DFT results

We ran r²SCAN+D3(BJ) on C₄₆H₄₄N₆Se₂ [P-1] and found that its bulk modulus is 12 GPa.
We ran PET-OMat-S (machine-learned potential) on Sr₂MnO₃ [C2/c] (remark: not the ground state) and found that its bulk modulus is 68 GPa.